Calculations on the (11-20) surface of ScInN2 (space group P3m1) (8.9 Å film) with r²SCAN yield an ionization potential of 4.56 eV.